When Ru(CO)3 + CH4 → RuH(CH3)(CO)3 (gas phase, oxidative addition) is calculated with ωB97X-D3(BJ), the Ru Hirshfeld charge (product) is 0.28 e.
When the gas-phase addition RuO4 + SiH4 → RuH(O)3(SiH3O) is calculated with ωB97X-D3(BJ) (remark: a species has a lower, rearranged form), the Ru Hirshfeld charge (product) is 0.96 e and the Si Hirshfeld charge (product) is 0.36 e.
When the gas-phase reaction Ru(C2H5)Cp(CO)2 + cyclo[OSiH2OSiH2OSiH2OSiH2] → Ru(OSiH2OSiH2OSiH2OSiH2CH2CH3)Cp(CO)2 (second reactant: a molecular model of a siloxane ring of four Si; surface modeled: silica) is calculated with ωB97X-D3(BJ), the Ru Hirshfeld charge (product) is 0.40 e and the net atomic charge on the product's reaction-site Si from Hirshfeld population analysis is 0.39 e.
When the gas-phase reaction RuO4 + SiF(OSiH3)3 → RuO3(OSi(OSiH3)3)F (second reactant: a molecular model of a fluoride; surface modeled: silica) is calculated with ωB97X-D3(BJ) (remark: a species has a lower, rearranged form), the Ru Hirshfeld charge (product) is 1.08 e and the net atomic charge on the product's reaction-site Si from Hirshfeld population analysis is 0.59 e.